Simulation summary

Task: estimate the LAK on r2SCAN geometries result for an In atom (bonded to 6 O; 3.58 Å from the defect) at an O vacancy holding one H (charge +1; as H on metal; the missing O was bonded to 2 In and 1 Ga; nearest metals In at 2.0 Å, Ga at 2.0 Å, In at 2.1 Å, Ga at 3.0 Å and In at 3.5 Å) in InGaZnO₄ (amorphous, low density, 5.24 g/cm³) (remark: such values missed their lab check, which had only other elements; a learned potential made the glass).
Answer: quadrupole coupling constant C_Q of ¹¹⁵In 265 MHz